First-principles data

crystal, space group, case, theory, remark, result
Na2MnZrSe4, "P2/m, #10", -, PBEsol, "not the ground state; doubtful: the moment doesn't fit the electron count, so bands are partly filled on this k-mesh", density of states within about 0.4 eV of the Fermi level 0.231 states/eV per atom; spin polarisation near the Fermi level 38.25 %; largest spin moment on one atom 4.258 μB
RbNbS3, "Cmc21, #36", -, r²SCAN, -, calculated band gap 0.00 eV
Pd5Ni, P4/mmm, "(110) surface, 7.7 Å film", r²SCAN, -, work function 4.97 eV
CASN (CaAlSiN3), "P21, #4", "(100)-oriented surface, 14.7 Å film", PBEsol, -, electron affinity 1.26 eV
Rb2CaBr4, "C2/m, #12", "Te_Br center (next to 2 Ca), 1 in 20", BEEF-vdW, doubtful: it includes the strain energy of another functional's geometry, substitution energy 3.00 eV
Mn2CoAl, F-43m, "Rh substituting for Co, 1 in 8", PBEsol, doubtful, calculated gap between filled and empty levels 0.064 eV
ZrVSe4, P2/m, "sheet, 2 layers", TM, -, calculated band gap 0.00 eV
HgZn2Te3, "Imm2, #44", "(010)-oriented surface, 6.6 Å film", LDA, -, calculated band gap 1.26 eV
Ba2CaMgCd2P2As2, Cm, -, r²SCAN, -, transverse speed of sound in a polycrystal 2.493 km/s; elastic Debye temperature 276.7 K
L12 PtCu3, -, "Au_Pt center, 1 in 8", r²SCAN, -, density of states within about 0.4 eV of the Fermi level 0.378 states/eV per atom
CdZn3Te4, "P-4m2, #115", "Sb_Te center (next to 2 Cd and 2 Zn), 1 in 16", r²SCAN, -, substitution energy 1.57 eV
NiTa2O6, P42/mnm, -, HSE12s, "doubtful: the k-points may have missed a band edge, or a crossing of bands", calculated band gap 4.63 eV
SnSi5C2Ge4, P1, "neutral Si vacancy (site 4 of 5), 24-atom cell", GFN1-xTB (tight binding), -, density of states within about 0.4 eV of the Fermi level 0.180 states/eV per atom
Pt13Ag3, "P-6m2, #187", "Va_Pt^× center (next to 2 Ag and 10 Pt), 48-atom cell, Pt-rich", BLYP, doubtful: it includes the strain energy of another functional's geometry, defect formation energy -0.32 eV
Rh3Ni, "Pm-3m, #221", "Zn_Ni center, 1 in 8", HSE06, -, density of states within about 0.4 eV of the Fermi level 0.709 states/eV per atom; spin polarisation near the Fermi level -29.00 %; largest spin moment on one atom 1.234 μB
Zr5Rh2Pt, "Fmmm, #69", "B_i^× center, 32-atom cell, from the pure elements", HSE06, doubtful: it includes the strain energy of another functional's geometry, defect formation energy -0.24 eV